First-principles data

La8AsP3Se4 (R-3m)
functional: r2SCAN+rVV10
average net Bader charge per La atom: 1.63 e
average net Bader charge per As atom: -1.78 e
average net Bader charge per P atom: -1.85 e
average net Bader charge per Se atom: -1.43 e

tetragonal Cd1 Mg1 Se2 (I-42d)
functional: r2SCAN+rVV10
per-atom electron population of the occupied Cd(4d) states: 10
mean energy of the filled cadmium 4d states measured from the valence band edge: -7.47 eV
per-atom electron population of the occupied Se(4p) states: 5.3
mean energy of the filled selenium 4p states measured from the valence band edge: -1.64 eV

Mg3Au4Ga4 (Immm)
functional: DFT (r2SCAN)
gallium electric field gradient (Vzz): -5.86 ×10²¹ V/m²
gallium electric field gradient (EFG) asymmetry parameter: 0.73
magnitude of e²qQ/h at the Ga site: 24.2 MHz
highest ν_NQR(Ga): 13.1 MHz

hexagonal Hf1 In1 Pd1 (P-62m)
functional: DFT (r2SCAN)
per-atom electron population of the occupied Hf(5d) states: 2.9
occupied Hf 5d band center relative to the Fermi level: -2.55 eV
per-atom electron population of the occupied Pd(4d) states: 9.2
occupied Pd 4d band center relative to the Fermi level: -4.03 eV
per-atom electron population of the occupied In(5s) states: 1.1
occupied In 5s band center relative to the Fermi level: -6.57 eV

trigonal Br6 K1 Pu1 V1 (P-31c)
functional: r2SCAN+U
magnetic moment per atom: 0.89 μB/atom

orthorhombic Al3 Er2 Ge4 (Cmce)
functional: DFT (r2SCAN)
average net Bader charge per Er atom: 1.57 e
average net Bader charge per Al atom: 1.52 e
average net Bader charge per Ge atom: -1.92 e

monoclinic Al2 La3 Sn4 (C2/m)
functional: DFT (r2SCAN)
ħω_p: 2.89 eV
square root of the mean-square Fermi velocity: 4.23 ×10⁵ m/s
λ × ρ0: 26.4 ×10⁻¹⁶ Ω m²
minimum plasma frequency: 2.66 eV
max. plasma freq.: 3.10 eV
figure of merit ρλ along the optimal transport axis: 23.3 ×10⁻¹⁶ Ω m²

rhombohedral Li4 Np1 Sc3 Te8 (R-3m)
functional: r2SCAN+rVV10 shifted to the HSE06 gap
refractive index in the long-wavelength limit: 3.00
optical permittivity ε_opt: 9.00
n(589 nm): 2.77
optical birefringence (λ → ∞): 0.387
Δn at 589 nm: 0.414
direct absorption onset at α = 1 μm⁻¹: 1.16 eV

Ba3GaO (Pm-3m)
functional: r2SCAN+rVV10
CIE 1976 lightness: 68
CIELAB red-green coordinate a*: 1
CIELAB yellow-blue coordinate b*: 3
CIELAB chroma C*: 3

monoclinic Ga1 Pd8 Pt2 (C2/m)
functional: DFT (r2SCAN)
avg. Im ε_inter for λ from 800 to 2500 nm: 67

orthorhombic Cs1 Np1 Te3 Zn1 (Cmcm)
functional: r2SCAN+rVV10
average net Bader charge per Cs atom: 0.78 e
average net Bader charge per Zn atom: 0.53 e
average net Bader charge per Np atom: 1.66 e
average net Bader charge per Te atom: -0.99 e

hexagonal Ga5 Ir1 Sc3 (P-62m)
functional: DFT (r2SCAN)
remark: metallic, and in good metals electrons carry most of the heat
electronic heat conductivity λe at 300 K by the Wiedemann–Franz–Lorenz law: 27 W m⁻¹ K⁻¹
bulk-to-shear modulus ratio: 1.56
longitudinal elastic wave velocity (vl): 5.33 km/s
transverse sound velocity: 3.13 km/s
vm: 3.47 km/s
Debye temp.: 399 K
theoretical minimum κL: 0.96 W m⁻¹ K⁻¹

Ni6ZnGa (P4/mmm)
functional: DFT (r2SCAN)
⟨V_Bader⟩(Ni): 11.2 Å3
⟨V_Bader⟩(Zn): 10.4 Å3
⟨V_Bader⟩(Ga): 10.9 Å3

cubic Cl6 Fe1 Fr2 (Fm-3m)
functional: r2SCAN+U+rVV10
ΔHf: -1.49 eV atom⁻¹

tetragonal B4 Co4 La1 Sc1 (P4/mmm)
functional: DFT (r2SCAN)
Co–B nearest-neighbor distance: 1.96 Å
distance between nearest boron atoms: 2.03 Å
Sc–B nearest-neighbor distance: 2.69 Å
La–B nearest-neighbor distance: 3.05 Å

Hf8Al (I4/mmm)
functional: DFT (r2SCAN)
reflectance at 450 nm: 48 %
reflectance at 550 nm: 54 %
reflectance at 633 nm: 60 %
reflectance at 650 nm: 61 %